Within r2SCAN+rVV10, Bi4SbAs3 (space group R3m) (remark: doubtful: it includes the strain energy of another functional's geometry) is found to have an energy of mixing from BiSb and BiAs in the R3m structure of 21.96 meV/atom.